DFT results

Q: What does r²SCAN+U give for O6 Pu1 Ra2 U1 (Fm-3m)?
A: The conduction-band effective mass is 1.70 mₑ.